With GGA-PBEsol, we obtain for tetragonal Sr2ZrTiO6 in I4/m, #87 (-0.75% uniaxial strain along [110]) (remark: doubtful) a mean electron effective mass of 0.76 m_e.
With rev-vdW-DF2, we obtain for monoclinic Ge4SSe2Te in Pm, #6 (-3% uniaxial strain along [010]) (remark: doubtful) a mean electron effective mass of 0.43 m_e.
Calculations on orthorhombic Ca2Mg2OF6 in Pmmn, #59 (+1% biaxial strain in the (001) plane) with GGA-PBEsol yield a mean electron effective mass of 0.50 m_e.
With GGA-PBE, we obtain for tetragonal GeWO5 in I4mm, #107 a mean electron effective mass of 1.05 m_e.
Calculations on monoclinic LaYLu2O6 in Pm, #6 with SCAN yield a mean electron effective mass of 0.57 m_e.
With DFT-LDA, we obtain for tetragonal PbZrO2Se in P4/mmm, #123 (at 10 GPa) a mean electron effective mass of 0.13 m_e.
Calculations on Sr2HfTiO6 in Amm2 with DFT-LDA (remark: doubtful) yield a mean electron effective mass of 1.58 m_e.
With DFT-LDA, we obtain for monoclinic InGaAl2O6 in Cm, #8 a mean electron effective mass of 0.30 m_e.
With GGA-PBEsol, we obtain for HfTi3O8 in Cmmm (-1.5% biaxial strain in the (010) plane) (remark: doubtful) a mean electron effective mass of 0.96 m_e.
Calculations on rhombohedral Sc2InY2N5 in R-3m, #166 with LAK yield a mean electron effective mass of 0.40 m_e.
Calculations on tetragonal MgLa2TiO6 in P4/mmm, #123 with GGA-PBE (remark: doubtful) yield a mean electron effective mass of 0.66 m_e.
With GFN1-xTB (tight binding), we obtain for trigonal PbSi5C6 in P3m1, #156 a mean electron effective mass of 0.73 m_e.
Calculations on monoclinic MgCd3S4 in Pm, #6 (on the lattice of MgZn3S4) with vdW-DF-C09 yield a mean electron effective mass of 0.19 m_e.
Calculations on beta-NaFeO2-type MgSiN2 (-1% biaxial strain in the (010) plane) with GGA-PBEsol yield a mean electron effective mass of 0.36 m_e.
With GGA-PBE, we obtain for tetragonal HfGeO4 in P-4m2, #115 a mean electron effective mass of 0.23 m_e.
With r²SCAN, we obtain for AlNbO4 in P21/c (remark: doubtful) a mean electron effective mass of 1.14 m_e.